Relaxed structures from a DFT study of an ordered monolayer of the phosphonic acid C18H39O3P (R-PO(OH)2 → RPO3H* + ½ H2, R = octadecyl) on bare Cu(100)

They can include metastable forms, forms that only their symmetry keeps from distorting, and reference structures, such as a clean host or a free molecule. Many lattices were held, and may come from another functional. Learned potentials proposed many of the starting structures, and made any amorphous part.

A slab (36 C, 24 Cu, 76 H, 6 O and 2 P atoms), relaxed in rev-vdW-DF2 with the first 12 atoms held:
144
Lattice="5.035 0 0 0 7.5525 0 0 0 48" pbc="T T F"
Cu 1.259 1.259 1
Cu 3.776 1.259 1
Cu 1.259 3.776 1
Cu 3.776 3.776 1
Cu 1.259 6.294 1
Cu 3.776 6.294 1
Cu 0 0 2.78
Cu 2.518 0 2.78
Cu 0 2.518 2.78
Cu 2.518 2.518 2.78
Cu 0 5.035 2.78
Cu 2.518 5.035 2.78
Cu 1.255 1.26 4.62
Cu 3.785 1.258 4.615
Cu 1.252 3.777 4.634
Cu 3.737 3.781 4.621
Cu 1.279 6.289 4.649
Cu 3.799 6.295 4.652
Cu 2.452 2.519 6.435
Cu 4.967 2.537 6.386
Cu 0 5.033 6.429
Cu 2.599 7.533 6.42
Cu 2.495 5.047 6.487
Cu 0.061 7.551 6.457
O 2.602 1.245 8.085
O 4.82 3.907 8.24
O 0.315 0.201 8.452
O 2.554 5.027 8.475
P 1.481 0.968 9.119
H 0.6 3.004 9.075
P 3.832 4.634 9.217
H 4.858 6.622 9.235
O 0.98 2.31 9.748
O 4.571 5.855 9.87
H 2.114 6.55 10.212
H 3.51 2.582 10.365
C 2.1 0.05 10.534
H 3.152 0.35 10.679
C 3.456 3.637 10.674
H 2.394 3.841 10.89
H 0.256 7.472 11.683
C 1.314 0.195 11.843
H 0.316 3.624 11.751
C 4.29 3.859 11.941
H 1.329 1.246 12.183
H 4.242 4.918 12.246
H 1.89 5.791 12.554
H 3.786 1.908 12.724
C 1.918 6.838 12.916
H 2.991 7.089 13.039
C 3.745 2.965 13.055
H 2.669 3.193 13.199
H 0.162 6.628 14.166
H 0.489 2.815 14.284
C 1.227 6.916 14.276
C 4.456 3.088 14.4
H 1.23 0.411 14.637
H 4.439 4.141 14.74
H 1.91 4.974 14.943
H 3.797 1.148 15.086
C 1.893 6.016 15.32
H 2.954 6.317 15.431
C 3.807 2.193 15.456
H 2.743 2.484 15.567
H 0.157 5.738 16.582
H 0.508 1.932 16.723
C 1.217 6.044 16.69
C 4.48 2.231 16.825
H 1.198 7.084 17.071
H 4.487 3.27 17.208
H 1.936 4.103 17.323
H 3.769 0.284 17.441
C 1.901 5.139 17.716
C 3.791 1.318 17.838
H 2.957 5.456 17.835
H 2.731 1.626 17.942
H 0.159 4.832 18.963
H 0.476 1.012 19.113
C 1.218 5.136 19.084
C 4.449 1.314 19.215
H 1.197 6.168 19.486
H 4.461 2.345 19.621
H 1.923 3.181 19.687
H 3.734 6.909 19.797
C 1.893 4.21 20.097
C 3.754 0.385 20.209
H 2.951 4.518 20.225
H 2.694 0.692 20.315
H 0.146 3.89 21.332
H 0.439 0.062 21.48
C 1.205 4.191 21.461
C 4.413 0.364 21.587
H 1.183 5.217 21.877
H 4.429 1.391 22.002
H 1.899 2.226 22.048
H 3.698 5.956 22.157
C 1.875 3.252 22.465
H 2.934 3.554 22.595
C 3.72 6.981 22.576
H 2.661 7.288 22.688
H 0.13 2.925 23.702
C 1.188 3.226 23.831
H 0.412 6.649 23.835
C 4.387 6.952 23.95
H 1.166 4.251 24.25
H 4.406 0.425 24.368
H 1.879 1.259 24.411
H 3.678 4.989 24.522
C 1.861 2.284 24.829
C 3.699 6.014 24.94
H 2.922 2.582 24.953
H 2.64 6.319 25.057
H 0.123 1.96 26.079
C 1.183 2.26 26.199
H 0.394 5.682 26.197
C 4.37 5.987 26.313
H 1.164 3.286 26.617
H 4.392 7.013 26.729
H 1.875 0.293 26.781
H 3.668 4.025 26.897
C 1.863 1.321 27.195
H 2.926 1.617 27.306
C 3.681 5.054 27.307
H 2.619 5.354 27.412
H 0.139 1.002 28.465
C 1.2 1.305 28.571
H 0.364 4.733 28.583
C 4.339 5.042 28.686
H 1.184 2.333 28.981
H 4.36 6.073 29.089
H 1.881 6.896 29.163
H 3.638 3.09 29.284
C 1.892 0.373 29.566
H 2.958 0.658 29.647
C 3.64 4.12 29.685
H 2.578 4.419 29.769
H 0.189 0.1 30.904
C 1.252 0.39 30.954
H 0.313 3.836 31.015
C 4.287 4.135 31.069
H 1.298 1.397 31.399
H 4.251 5.144 31.512
H 1.756 7.246 31.643
H 3.781 3.444 31.762
